Q: What does PBEsol give for trigonal AsO6PtTl (P312)?
A: The lowest optical phonon frequency at Γ (imaginary shown as negative) is 97.68 cm-1.

Q: What does PET-MAD-S 1.6 (machine-learned potential) give for rhombohedral Ru4Ti3Zn (R-3m)?
A: The lowest optical phonon frequency at Γ (imaginary shown as negative) is 132.4 cm-1.

Q: What does MACE-MPA-0 (machine-learned potential) give for rhombohedral Cu4P2Sc (R-3m)?
A: The lowest optical phonon frequency at Γ (imaginary shown as negative) is 83.90 cm-1.

Task: estimate the SevenNet-l3i5 (machine-learned potential) result for Sc3Sb2S (P-3m1).
Answer: lowest optical phonon frequency at Γ (imaginary shown as negative) 80.36 cm-1

Q: What does rVV10 give for tetragonal NbSeSi (P4/nmm)?
A: The lowest optical phonon frequency at Γ (imaginary shown as negative) is 87.11 cm-1.

Task: estimate the PET-OMAD-S (machine-learned potential) result for Mg4NbRh5 (P4/mmm).
Answer: lowest optical phonon frequency at Γ (imaginary shown as negative) 63.32 cm-1

Q: What does MACE-MPA-0 (machine-learned potential) give for Ta6Ni7 (R-3m)?
A: The lowest optical phonon frequency at Γ (imaginary shown as negative) is 50.88 cm-1.

Task: estimate the PET-OMAD-S (machine-learned potential) result for MgHfSn2 (R-3m).
Answer: lowest optical phonon frequency at Γ (imaginary shown as negative) 66.17 cm-1

Q: What does PBEsol give for tetragonal AsCsK2O4 (I-42m)?
A: The lowest optical phonon frequency at Γ (imaginary shown as negative) is 39.01 cm-1.

Q: What does PBEsol give for rhombohedral Fe4Ni3Pt (R3m)?
A: The lowest optical phonon frequency at Γ (imaginary shown as negative) is -47.61 cm-1.

Q: What does PBEsol give for Ca2MgRh3 (P63/mmc)?
A: The lowest optical phonon frequency at Γ (imaginary shown as negative) is 69.39 cm-1.

Task: estimate the MACE-MPA-0 (machine-learned potential) result for monoclinic CGe2Si2 (Cm).
Answer: lowest optical phonon frequency at Γ (imaginary shown as negative) 91.06 cm-1

Task: estimate the PBEsol result for tetragonal Al3Ni2V (P4/mmm).
Answer: lowest optical phonon frequency at Γ (imaginary shown as negative) 140.4 cm-1

Q: What does SevenNet-l3i5 (machine-learned potential) give for hexagonal CsSe4TlY2 (P-6m2)?
A: The lowest optical phonon frequency at Γ (imaginary shown as negative) is 29.64 cm-1.

Q: What does PBEsol give for orthorhombic Ca3In2Mg2 (Immm)?
A: The lowest optical phonon frequency at Γ (imaginary shown as negative) is 39.69 cm-1.

Q: What does PET-OMat-S (machine-learned potential) give for monoclinic Ag2Co2Cu (C2/m)?
A: The lowest optical phonon frequency at Γ (imaginary shown as negative) is 93.90 cm-1.